DFT results

Task: estimate the PBEsol result for TaYN2O in P21/c.
Answer: average Y-site bond length (7 nearest neighbors) 2.500 Å